| formula | space group | case | theory | result | experiment |
|---|---|---|---|---|---|
| CeVO4 | P21/m | - | r2SCAN | density 4.93 g/cm³; energy above competing phases 166 meV/atom; cohesive energy 6.42 eV/atom | CeVO4 (wakefieldite, zircon type, I41/amd): density 4.8 g/cm³ (calculated from X-ray cell, natural mineral with small Pb content) |
| BiFeO3 | Pc | - | r2SCAN+U | density 7.45 g/cm³ | BiFeO3 (rhombohedral R3c): density 8.33 g/cm³ (powder, X-ray density, XRD Rietveld) |
| AlGe5Bi2 | R-3m | - | r2SCAN+rVV10 | density 6.31 g/cm³; energy above competing phases 120 meV/atom; cohesive energy 3.52 eV/atom; states at Fermi level 0.23 per eV per atom | - |
| Ni2Pd3Cu2Au | P4mm | - | r2SCAN | density 11.83 g/cm³; energy above competing phases 39 meV/atom; cohesive energy 4.15 eV/atom; states at Fermi level 0.52 per eV per atom | - |
| SiTeS4 | C2/m | - | r2SCAN+rVV10 | density 3.28 g/cm³; energy above competing phases 95 meV/atom; cohesive energy 3.55 eV/atom | - |
| Co2ZnB | P-6m2 | - | r2SCAN | density 8.05 g/cm³; energy above competing phases 152 meV/atom; cohesive energy 4.30 eV/atom; states at Fermi level 0.42 per eV per atom | - |
| BaCr2Te4 | P-1 | - | r2SCAN+rVV10 | density 5.55 g/cm³; energy above competing phases 38 meV/atom; cohesive energy 3.71 eV/atom | - |
| CoSbF6 | P1 | - | r2SCAN+U+rVV10 | density 4.73 g/cm³ | - |
| Al2C | P6_3/mmc | nonmagnetic calculation | r2SCAN+rVV10 | density 2.79 g/cm³; cohesive energy 5.14 eV/atom | - |
| Ru2FeAl | P4/mmm | - | r2SCAN | density 9.01 g/cm³; energy above competing phases 37 meV/atom; cohesive energy 5.56 eV/atom; states at Fermi level 0.75 per eV per atom | - |
| Na3SrCrW2ReO12 | P1 | - | r2SCAN+U | density 6.91 g/cm³; energy above competing phases 50 meV/atom | - |
| BiGeS4 | P21/c | - | r2SCAN+rVV10 | density 4.67 g/cm³; energy above competing phases 147 meV/atom; cohesive energy 3.39 eV/atom | - |
| ScTa6Ge | Pmmm | - | r2SCAN | density 13.86 g/cm³; energy above competing phases 164 meV/atom; cohesive energy 7.05 eV/atom; states at Fermi level 0.81 per eV per atom | - |
| Mg2CrRuO6 | R3 | - | r2SCAN+U | density 4.91 g/cm³; energy above competing phases 26 meV/atom | - |
| VCr2CoAs3 | C2/m | - | r2SCAN+rVV10 | density 6.92 g/cm³; energy above competing phases 35 meV/atom; cohesive energy 4.20 eV/atom; states at Fermi level 0.39 per eV per atom | - |
| AgNbSiS4 | Amm2 | - | r2SCAN+rVV10 | density 4.27 g/cm³; energy above competing phases 43 meV/atom; cohesive energy 4.69 eV/atom; states at Fermi level 0.07 per eV per atom | - |
| HgReO3 | P-1 | - | r2SCAN+rVV10 | density 10.51 g/cm³; energy above competing phases 168 meV/atom; cohesive energy 4.71 eV/atom; states at Fermi level 0.20 per eV per atom | - |
| Mn2WGa | Fm-3m | - | r2SCAN | density 10.65 g/cm³; energy above competing phases 154 meV/atom; cohesive energy 4.31 eV/atom; states at Fermi level 0.40 per eV per atom | - |
| ordered AuCd0.5Zn0.5 | Fm-3m | - | r2SCAN+rVV10 | density 13.96 g/cm³; energy above competing phases 51 meV/atom; cohesive energy 2.83 eV/atom; states at Fermi level 0.23 per eV per atom | - |
| SrLaAl | Pnma | - | r2SCAN | density 4.25 g/cm³; energy above competing phases 71 meV/atom; cohesive energy 3.35 eV/atom; states at Fermi level 0.16 per eV per atom | - |
| Ga7C | P-3m1 | - | r2SCAN | density 6.20 g/cm³; energy above competing phases 224 meV/atom; cohesive energy 3.21 eV/atom; states at Fermi level 0.31 per eV per atom | - |
| ordered NiSe0.5S0.5 | R3m | - | r2SCAN+rVV10 | density 6.49 g/cm³; energy above competing phases 28 meV/atom; cohesive energy 4.30 eV/atom; states at Fermi level 0.42 per eV per atom | - |
| HfRu2Te6 | Pbca | - | r2SCAN+rVV10 | density 8.70 g/cm³; energy above competing phases 202 meV/atom; cohesive energy 4.30 eV/atom; states at Fermi level 0.11 per eV per atom | - |
| Zr2V3Bi | P6_3/mmc | - | r2SCAN | density 7.97 g/cm³; energy above competing phases 64 meV/atom; cohesive energy 4.76 eV/atom; states at Fermi level 0.63 per eV per atom | - |